First-principles data

crystal, symmetry, theory, lowest optical phonon at the zone centre (negative if imaginary) [cm⁻¹]
FeSc3N, "Pm-3m, #221", PET-OMat-S (machine-learned potential), -55.90